monoclinic ZrO2 in P21/c, Si on Zr's site, charge +1, spin 1/2, about C1 symmetry, nucleus: Zr with 7 O at 2.03 to 2.29 Å, 2.12 Å from the atom with the most spin
functional: r2SCAN on HSE06 geometries
quadrupolar coupling constant of ⁹¹Zr: -20.4 MHz
atomic spin population (Voronoi partitioning): -0.009 electrons